Calculated properties

We ran r²SCAN+rVV10 on bis(ethylcyclopentadienyl)ruthenium adsorbed on a full inhibitor layer of acetic acid (bound by AcOH → C2H3O2* + ½ H2; 7.6 per nm²) on bare Ru(0001) (1.57 nm² cell) and found that its smallest adsorbate–inhibitor H–H separation is 2.17 Å, its precursor Ru height relative to the top of the undisturbed layer (highest heavy atom) is 4.9 Å and its net QTAIM (Bader) charge of the adsorbed species is 0.01 e.
We ran r²SCAN+rVV10 on tetrakis(dimethylamido)hafnium adsorbed on a full inhibitor layer of hexanethiol (bound by HexSH + OH* → C6H13S* + H2O; 4.2 per nm²) on non-crystalline HfO₂ with 6.7 surface OH groups per square nanometer (1.19 nm² surface unit cell) (remark: one patch of a glass that a learned potential made) and found that its smallest adsorbate–inhibitor H–H separation is 2.05 Å, its precursor Hf height relative to the top of the undisturbed layer (highest heavy atom) is 1.2 Å and its net QTAIM (Bader) charge of the adsorbed species is 0.01 e.